We ran ωB97M-V/SMD//B3LYP-D4 on the second transition state in the aqueous cleavage of the Si-F bond of Si(OH)3-F by acid hydrolysis with H3O⁺ (6 further explicit waters, etchant at 1 mol/L, associative path; at this point: H transfer) and found that its Wiberg bond index of the Si–F bond to the leaving group is 0.46, its net atomic charge of the silicon centre from intrinsic atomic orbitals is 1.92 e and its IAO charge on the leaving F is -0.63 e.